DFT results

Q: What does RPBE//rev-vdW-DF2 give for the reaction Ru(acac)3* → Ru(acac)2* + acac* on Ru/Si-terminated CsCl-type RuSi(110) (acac: acetylacetonate) (remark: DFT didn't follow the whole path)?
A: The transition-state energy relative to the gas-phase reactant is 2.54 eV.

Q: What does RPBE//rev-vdW-DF2 give for the reaction Al(iPr-amd)I2* → Al(iPr-amd)I* + I* on Al/Co-terminated CoAl(110) (iPr-amd: N,N'-diisopropylacetamidinate) (remark: the program warned about an electronic state)?
A: The transition-state energy relative to the gas-phase reactant is -1.33 eV.

Task: estimate the optB88-vdW//rev-vdW-DF2 result for the reaction Ir(MeCp)(cod)* → Ir(cod)* + (MeCp)* on Ir(111) precovered with 0.6 (MeCp) per nm² (1.61 nm² cell, cod: 1,5-cyclooctadiene) (remark: the same calculation in rev-vdW-DF2 missed its lab check on clean surfaces' barriers; any barrier to entering the layer is left out; the saddle is mainly another motion than the bond's breaking).
Answer: transition-state energy relative to the gas-phase reactant -0.21 eV

Task: estimate the optB88-vdW//rev-vdW-DF2 result for the reaction Rh(acac)3* → Rh(CH3C(O)CHC(CH2)O)(acac)2* + H* on Rh(111) precovered with 5.1 H per nm² (1.57 nm² cell, acac: acetylacetonate) (remark: the same calculation in rev-vdW-DF2 missed its lab check on clean surfaces' barriers; any barrier to entering the layer is left out).
Answer: transition-state energy relative to the gas-phase reactant -1.88 eV